| Crystal | Symmetry | System | Theory | Remark | Result |
|---|---|---|---|---|---|
| Cu2HgIn2S5 | Cm, #8 | - | the study of doping limits (r²SCAN, against HSE06's band edges) | - | n-type doping limit below the conduction-band bottom 0.07 eV; p-type doping limit above the valence-band top 0.12 eV |
| Cu3In2 | P-3m1, #164 | - | r2SCAN meta-GGA | - | net magnetic moment 0.00 μB per atom |
| BiScO4 (101) surface | P2/c, #13 | - | band alignment in G0W0 (on r²SCAN's bands) | about 1.3 eV less on a face of like energy | ionisation energy by G0W0 8.02 eV; electron affinity by G0W0 5.30 eV; barrier for holes from silicon by G0W0 at the most stable face 2.09 eV |
| Bi15ScV16O64 | I-4m2, #119 | - | HSE06 hybrid DFT | - | calculated band gap 3.79 eV |
| BaSeO3 (100) surface | P21/m, #11 | - | r2SCAN meta-GGA | - | surface energy 0.38 J/m² |
| RbSr3Pt8 | R3m, #160 | - | r2SCAN meta-GGA | - | density 13.18 g/cm³; energy above competing phases 6 meV/atom; cohesive energy 5.07 eV/atom; states at Fermi level 0.41 per eV per atom |
| ordered ZnSe0.25S0.75 | P-43m, #215 | - | HSE06 hybrid DFT | - | calculated least direct gap 3.08 eV |
| MgGeTeO6 | P42nm, #102 | - | HSE06 hybrid DFT | - | calculated band gap 3.16 eV |
| LaIr2O6 | P-31m | - | r2SCAN meta-GGA | - | shear modulus 43 GPa; Young's modulus 119 GPa |
| zircon-type HfSiO4 (100) surface | - | - | r2SCAN meta-GGA | - | semilocal electron affinity 2.32 eV; semilocal ionisation energy 8.32 eV |
| PbSe | Cmcm, #63 | - | r²SCAN+rVV10 | - | net magnetic moment 0.00 μB per atom |
| Sc6SeS5 | C2/m | - | HSE06 hybrid DFT | - | calculated band gap 0.00 eV |
| LuAG (Lu3Al5O12) | - | element: O, temperature: 1300, vacancies: 2 | PET-MAD corrected by r²SCAN, by classical dynamics | - | log10 of O's tracer diffusion coefficient (or its upper limit) at 1300 K with 2% of its sites empty, in dynamics under a potential corrected by DFT -7.38 cm²/s; log10 of O's ionic conductivity (or its upper limit) at 1300 K with 2% of its sites empty, in dynamics under a potential corrected by DFT -1.76 S/cm; activation energy of O's diffusion with 2% of its sites empty, in dynamics under a potential corrected by DFT 0.68 eV |
| NiIr3B3 | R-3 | - | r2SCAN meta-GGA | - | bulk modulus 258 GPa |
| Zr32IrTe31 | Cm | - | r2SCAN meta-GGA | - | density 7.42 g/cm³; energy above competing phases 55 meV/atom; cohesive energy 5.04 eV/atom; states at Fermi level 0.36 per eV per atom |
| Ti3SnO8 | P2, #3 | - | HSE06 hybrid DFT | - | net magnetic moment 0.00 μB per atom |
| Li5GeAs3 | C2/c, #15 | - | r2SCAN meta-GGA | - | shear modulus 26 GPa; Young's modulus 63 GPa |
| Y2Mn2Co15 (0001) surface | R-3m, #166 | - | r2SCAN meta-GGA | - | surface energy 2.22 J/m² |
| Ti3Pt7 | C2/m, #12 | interstitial B atom | r2SCAN meta-GGA | - | binding energy of one added B atom -1.16 eV; volume that one added B atom takes up 8.5 Å³; change of the cell's net moment with one B atom added 0.00 μB |
| Ca3Ni2Ge3 (010) surface | Cmcm, #63 | spin-restricted | GGA-PBEsol | - | surface energy 0.65 J/m² |
| HfNbB3 (010) surface | Cmcm, #63 | - | r2SCAN meta-GGA | on (010), O nearest to Nb, H to B | barrier to splitting adsorbed H2O in r2SCAN 0.11 eV; transition-state energy for splitting H2O in r2SCAN -1.011 eV |
| double perovskite Sr2CaTeO6 (11-3) surface | - | - | r2SCAN meta-GGA | perhaps lowered by a distortion | surface energy 1.39 J/m² |
| Ag16GaAl15Te8Se24 (110) surface | P1, #1 | - | r2SCAN meta-GGA | - | surface energy 0.42 J/m² |
| Cs7TlPd4I24 | I-42m, #121 | - | HSEsol | - | volume 39.8 Å³ per atom |